Simulation summary

Formula	Symmetry	Case	Method	Remark	Average electron effective mass [m₀]
tetragonal BiOI	-	-	rev-vdW-DF2	-	0.26
MgZnSe2	P3m1	-	PBE	-	0.13
GaTeCl	Pnnm	two-dimensional structure, 1 layer	r²SCAN+D3(BJ)	-	0.31
ZrHf2GeSi2N8	C2	-	PBEsol	-	0.62
AuAgAs2O6	C2/c	-	PBE+D4	-	0.86
ZrGeSi4N8	P1	-	GFN1-xTB (tight binding)	doubtful	4.99
Zn4MgO5	Cm	-	PBE+D3(BJ)	-	0.19
SnTiZrPb3O9	Pm	-	r²SCAN	doubtful	3.99
SnGe2SiO8	Pm	-	BLYP	-	0.27
Bi3SbSeTe5	Cm	-	GLLB-SC	-	0.14
GaAlInSc2N5	Cm	-	PBE	-	0.56
Cd3HgSe2S2	Pm	-	PBE+D3	-	0.05
PbSnHf2Si4O16	Imm2	-	PBE	-	0.37
Sc6AlInN8	Pm	-	PBE	doubtful	0.35
InGaSc2Al4O12	P-1	-	r²SCAN	-	0.40
ZrHfGe2O8	I-4m2	-	PBEsol	-	0.50
Al4As2PSb	Pm	-	PBEsol	-	0.29
Cd4Mg2SSe5	P3m1	-	PBE+D3(BJ)	-	0.11
CdMg3Te4	Pm	-	rev-vdW-DF2	-	0.15
ZnMgCl4	P2/m	two-dimensional structure, 1 layer	PBE+D3(BJ)	-	0.49
ScBiAl2O6	R3	-	PBEsol	-	0.62
sulvanite-type TaCu3S4	-	-	r²SCAN	-	1.21
Zn3STe2	C222	-	PBEsol	-	0.11
W4S3O5	Cm	-	PBE+D3(BJ)	doubtful	0.58
Al2B4PN5	C222	-	RPBE	doubtful	0.40
Sn2SSe3	P21/m	sheet, 2 layers	PBEsol+D3(BJ)	doubtful	0.31
BiSbP2O8	Pm	-	LDA	doubtful	0.90
Ti3SnSi4S16	I-4m2	-	LDA	-	0.55
RbKPtCl6	F-43m	-	PBE	-	0.68
MoMgPb2O6	I4/m	-	PBE	-	1.01
Ge2BiSbSe5	Cm	-	PBE+rVV10L	doubtful: the gap is so narrow that the bands may be inverted	0.22
Sb2SeSI2	Pmc2_1	-	GLLB-SC	-	0.36